Simulation summary

Calculations on a Zn atom (neighbours O at 1.92, 1.96, 2.11 and 2.20 Å; nearest metal Ga at 2.78 Å; 2.53 Å from the defect) at interstitial H (charge +1; as a hydroxyl; nearest metals Zn at 2.4 Å, Zn at 2.5 Å, Zn at 2.5 Å, In at 2.7 Å and Ga at 2.9 Å) in amorphous InGaZnO4 with HSE06 on r2SCAN geometries (remark: such values missed their lab check; a learned potential made the glass) yield a ⁶⁷Zn quadrupolar coupling constant C_Q of 30.2 MHz and a η (EFG) of 0.81.